Simulation summary

orthorhombic PbNi$_{2}$Dy$_{6}$ (Immm); r2SCAN meta-GGA (remark: 4f moments left out); magnetic moment per atom 0.0 μ_B/atom
tetragonal Be$_{4}$KP$_{3}$ (P4/mmm); HSE06 hybrid DFT; magnetic moment per atom 0.0 μ_B/atom
InGeS3 (R-3); HSE06 hybrid DFT; magnetic moment per atom 0.0 μ_B/atom
orthorhombic Ni$_{4}$Mn (Cmmm); r2SCAN meta-GGA; magnetic moment per atom 1.3 μ_B/atom [measured: Ni0.8Mn0.2 (alloy): saturation moment per atom = 0.43 μB (96 K, at elevated temperature, not extrapolated to 0 K, magnetization)]
xanthiosite (Ni3(AsO4)2) (P21/c); r²SCAN+U; magnetic moment per atom 0.0 μ_B/atom
Mg(BrO3)2·H2O (P21/c); r²SCAN0; magnetic moment per atom 0.0 μ_B/atom
orthorhombic Sn$_{2}$InNa (P2$_{1}$2$_{1}$2$_{1}$); r²SCAN+rVV10; magnetic moment per atom 0.0 μ_B/atom
CrVO4-type gallium phosphate; r²SCAN+U; magnetic moment per atom 0.0 μ_B/atom
orthorhombic PdK$_{2}$O$_{2}$ (Immm); r2SCAN meta-GGA; magnetic moment per atom 0.0 μ_B/atom
LaTaO4 (Cmc21); r2SCAN meta-GGA; magnetic moment per atom 0.0 μ_B/atom
orthorhombic Sn$_{7}$Rh$_{2}$Pr$_{3}$ (Cmmm); r2SCAN meta-GGA (remark: 4f moments left out); magnetic moment per atom 0.0 μ_B/atom
trigonal GaBiTeO$_{6}$ (P312); PBE0; magnetic moment per atom 0.0 μ_B/atom
tetragonal Ru$_{3}$Ta$_{2}$Ca (P4/mmm); r2SCAN meta-GGA; magnetic moment per atom 0.0 μ_B/atom
CaFe2O4-type strontium indate; r2SCAN meta-GGA; magnetic moment per atom 0.0 μ_B/atom
trigonal HgAs$_{2}$ (P-3m1); r²SCAN+rVV10; magnetic moment per atom 0.0 μ_B/atom
rhombohedral AlZnPSe (R3m); HSE06 hybrid DFT; magnetic moment per atom 0.0 μ_B/atom
monoclinic AgBa$_{6}$O$_{2}$ (C2/c); HSE06 hybrid DFT; magnetic moment per atom 0.0 μ_B/atom
cubic dititanium carbide (Fd-3m); DFT (PBEsol); magnetic moment per atom 0.0 μ_B/atom
Pd2GaTe (P21/c); r²SCAN+rVV10; magnetic moment per atom 0.0 μ_B/atom
PbFCl-type barium fluorobromide; r2SCAN meta-GGA; magnetic moment per atom 0.0 μ_B/atom
monoclinic tin(II) hydroxychloride (C2/m); r²SCAN+rVV10; magnetic moment per atom 0.0 μ_B/atom
tetragonal Zn$_{5}$V$_{4}$ (I4/mmm); r2SCAN meta-GGA; magnetic moment per atom 0.0 μ_B/atom
monoclinic K$_{2}$DyCO$_{7}$P (P2$_{1}$/m); r2SCAN meta-GGA (remark: 4f moments left out); magnetic moment per atom 0.0 μ_B/atom
monoclinic As$_{2}$S$_{3}$O$_{12}$ (P2$_{1}$/c); HSE06+D3; magnetic moment per atom 0.0 μ_B/atom
monoclinic SiTeS (P2$_{1}$/c); r2SCAN meta-GGA; magnetic moment per atom 0.0 μ_B/atom
RaSr3Zr4O12 (P4/mmm); r²SCANh; magnetic moment per atom 0.0 μ_B/atom
orthorhombic VMg$_{2}$N$_{3}$ (Cmc2$_{1}$); r2SCAN meta-GGA; magnetic moment per atom 0.0 μ_B/atom
Sr3(BO3)2 (Pnnm); r2SCAN meta-GGA; magnetic moment per atom 0.0 μ_B/atom
cubic Ni$_{4}$Cu$_{3}$NdO$_{12}$ (Im-3); r2SCAN meta-GGA (remark: 4f moments left out); magnetic moment per atom 0.2 μ_B/atom
Mg2CdZnS4 (I-42m); HSE06 hybrid DFT; magnetic moment per atom 0.0 μ_B/atom
tetragonal NiRe$_{3}$Ti$_{4}$ (P4/mmm); r2SCAN meta-GGA; magnetic moment per atom 0.0 μ_B/atom
hexagonal IrCo$_{5}$ (P-62m); r2SCAN meta-GGA; magnetic moment per atom 1.6 μ_B/atom